Si DB (SiO2≡Si•) near the SiO<sub>2</sub>/strained Si<sub>0.75</sub>Ge<sub>0.25</sub>(110) interface (Si<sub>0.75</sub>Ge<sub>0.25</sub> lattice-matched to Si), 1.4 Å into the amorphous SiO2 from interface 1, total charge -1, reaction: Si-H → H in one of that atom's back bonds by r2SCAN (remark: one path at one site in one model; the bonds that change differ from those named; an end point may not be fully relaxed; the same calculation in HSE06 missed its lab check) -> energy of the transition state relative to the neutral passivated site alone and an electron at the conduction edge of Si0.75Ge0.25 2.79 eV